1. alpha-cristobalite SiO₂ (101) surface carrying 4.9 × 10¹⁴ single silanols/cm², band of the O-H stretch of weakly hydrogen-bonded OH bonded to Si (the lower in wavenumber of 2 such; one mode per cell) at the reacting site before the step O-HfI3* + NH3 → O-HfI2(NH2)* + HI (earlier: HfI4 binds at O-H and loses I as HI), in-plane cell area of 1.6 nm²: r2SCAN+rVV10 (remark: such values missed their lab check in r2SCAN+rVV10) harmonic frequency 3617 1/cm, harmonic frequency with H replaced by D 2635 1/cm